DFT results

Compound, Space group, System, Functional, Remark, Result
rhombohedral yttrium indium selenide YInSe3, R-3, "neutral Se-site vacancy, 30-atom supercell, elemental reference states", MACE-MPA-0 (machine-learned potential), -, formation energy 1.98 eV
orthorhombic scandium rhodium germanide Sc6Rh5Ge(001), Immm, thickness t = 13.7 Å, DFT-LDA, doubtful: it includes the strain energy of another functional's geometry, surface energy 1.91 J/m²
Nb2Mo, I4/mmm, "(001) surface, 14.6 Å film", r2SCAN meta-GGA, -, surface energy 2.65 J/m²
ZrP2O6F2, P-3m1, "sheet, 2 layers", DFT-LDA, -, electron affinity 3.97 eV
trigonal intermetallic Ca6RhPt, P-31c, -, vdW-DF-cx, -, density of states within about 0.4 eV of the Fermi level 0.519 states/eV per atom
trigonal intermetallic Co2Pt3Ni, P-3, "neutral Co-on-Ni antisite, 36-atom supercell, elemental reference states", r2SCAN meta-GGA, doubtful: it includes the strain energy of another functional's geometry, formation energy -0.02 eV
RuCu5, C2/m, -, r2SCAN meta-GGA, -, formation energy 0.13 eV per atom
monoclinic intermetallic AuAg4Sn, Pm, -, GGA-PBEsol, -, density 11.61 g/cm³; mean distance to the nearest neighbour 2.851 Å; mean distance from Ag to its 12 nearest neighbours 2.936 Å
hexagonal AsC2PTi4, P-6m2, "neutral Ti self-interstitial, 32-atom supercell, elemental reference states", HSE06 hybrid DFT, doubtful: it includes the strain energy of another functional's geometry, formation energy 3.23 eV
La2IrAg, R-3m, -, r2SCAN meta-GGA, -, theoretical band gap 0.00 eV
tetragonal intermetallic Ni4AgAl5(110), P4/mmm, thickness t = 4.1 Å, BEEF-vdW, -, theoretical band gap 0.00 eV
orthorhombic hafnium tantalum silicide HfTaSi, Ima2, -, GGA-PBEsol, -, density of states within about 0.4 eV of the Fermi level 0.509 states/eV per atom; shear modulus (Hill average) 125.1 GPa; Young's modulus (Hill average) 306.2 GPa; Poisson's ratio (Hill average) 0.224; longitudinal speed of sound in a polycrystal 5.256 km/s; transverse speed of sound in a polycrystal 3.136 km/s
rhombohedral cadmium mercury zinc telluride CdHgZn3Te5(11-20), R3m, thickness t = 8.8 Å, HISS, -, electron affinity 3.52 eV
cubic intermetallic YbPb3(111), Pm-3m, thickness t = 5.6 Å, r2SCAN meta-GGA, -, distance between the film's outermost nuclei 2.829 Å
SrAl2Te4, I422, "(100) surface, 12.3 Å film", TASK, -, ionization energy 5.91 eV
tetragonal yttrium niobium silicide YNbSi, P4/nmm, -, r2SCAN meta-GGA, -, formation energy -0.70 eV per atom